DFT results

| compound | case | functional | remark | result |
|---|---|---|---|---|
| N-for-O substitution at the (010)-plane 180° ferroelectric domain wall in o-phase (Pca2_1) HfO₂ | with the tetragonal pattern kept and the polar layers in register, at -1% biaxial strain across the polar axis, charge -1, defect at (0.25, 0.75, 0.25) of the non-polar parent's cell, 3-fold O site, one defect per 53 Å² of wall | PBEsol on r²SCAN+rVV10 geometries | not checked against measurements; the wall slides freely from some places; the wall is held partway through a step, so it depends on the defects' spacing; uncorrected for its images' field, which can attract the wall | defect–domain-wall binding energy (positive = attractive) 0.293 eV |
| Cr substituting for Al at the 180° domain wall on (112̄0) in wurtzite AlN | armchair inversion domain boundary, charge state 0, one defect per 107 Å² of wall area | LDA on r²SCAN+rVV10 geometries | not checked against measurements; one structure has almost no gap | defect–domain-wall binding energy (positive = attractive) 0.236 eV; absolute energy difference between the two domains 0.001 eV |
| Y-for-Hf substitution at the (010)-plane 180° ferroelectric domain wall in o-phase (Pca2_1) Hf₀.₅Zr₀.₅O₂ | Pbca-like wall with tetragonal mode reversed and polar layers in registry, layered cation order along c, q = -1, defect at (0, 0, 0) in the nonpolar parent cell, one defect per 53 Å² of wall | LDA on r²SCAN+rVV10 geometries | not checked against measurements; uncorrected for its images' field, which can attract the wall | defect–domain-wall binding energy (positive = attractive) 0.036 eV; absolute energy difference between the two domains 0.001 eV |
| Mg-for-Hf substitution at the (010)-plane 180° ferroelectric domain wall in o-phase (Pca2_1) Hf₀.₅Zr₀.₅O₂ | tetragonal pattern preserved, polar layers aligned, layered cation ordering alternating along c, charge state -2, defect at (0, 0, 0) in the nonpolar parent cell, one defect per 53 Å² of wall area | r²SCAN on r²SCAN+rVV10 geometries | not checked against measurements; the wall slides freely from some places; uncorrected for its images' field, which can attract the wall | defect–domain-wall binding energy (positive = attractive) 0.026 eV |